Simulation summary

| crystal | space group | measured | method | ΔH$_f$ [eV atom⁻¹] |
|---|---|---|---|---|
| Pd3Si | Pnma | formation enthalpy -253 kJ/mol, or -0.655 eV/atom (298 K) | PET-OMATPES (a learned potential that was trained on r2SCAN), at its own relaxed structure and not DFT's | -0.59 |
| AlB2-type yttrium diboride | #191 | - | PET-OMat (a learned potential that was trained on PBE), at its own relaxed structure and not DFT's | -0.57 |
| silicon tetraiodide (SiI$_4$) | #205 | formation enthalpy -45.3 kcal/mol (298 K) | HSE06+D3 | -0.39 |
| Na$_2$Zn$_3$(SeO$_3$)$_4$ | #15 | - | rVV10 | -1.29 |